DFT results

cubic IrAsTe (P213, No. 198)
functional: DFT (r2SCAN)
magnetization M: 0.0 μ_B/atom

CaMnO4H3 (P-1)
functional: r²SCAN+U+rVV10
magnetization M: 0.0 μ_B/atom

AgAuF8 (P-1)
functional: DFT (PBE)
magnetization M: 0.0 μ_B/atom

hexagonal Ca2Mn2NiAs3 (P63/mmc, No. 194)
functional: DFT (r2SCAN)
magnetization M: 0.0 μ_B/atom

perovskite DyNiO3 (Pnma, No. 62)
functional: DFT (PBE)
remark: 4f moments left out
magnetization M: 0.2 μ_B/atom

cubic GdAgIn6 (Fm-3m, No. 225)
functional: DFT (r2SCAN)
magnetization M: 0.0 μ_B/atom

orthorhombic ZrTe5 (Cmcm, No. 63)
functional: r²SCAN+D4
magnetization M: 0.0 μ_B/atom

zinc-blende CdSe (F-43m, No. 216)
functional: r²SCAN+rVV10
magnetization M: 0.0 μ_B/atom